- plutonium nickel germanide (PuNi2Ge2) (space group I4/mmm): r²SCAN enthalpy of formation -0.58 eV/atom
- chromium niobium sulfide (CrNb3S6) (space group P6_322): r2SCAN+rVV10 enthalpy of formation -1.34 eV/atom
- NaTl-type ZnLi: GGA-PBE enthalpy of formation -0.22 eV/atom
- SiTe2O6 (space group P2_1/c): GGA-PBE enthalpy of formation -1.47 eV/atom